Simulation summary

compound & space group & theory & L* value & a* coordinate in CIELAB color space & CIE 1976 b* coordinate & chroma in the CIE L*a*b* colour space \\
\hline
Mg13Rh & C2/m & DFT (r2SCAN) & 92 & 0.00 & 0.00 & 0.00 \\
ZnGa2Al4 & P21/m & DFT (r2SCAN) & 96 & 0.00 & 0.00 & 0.00 \\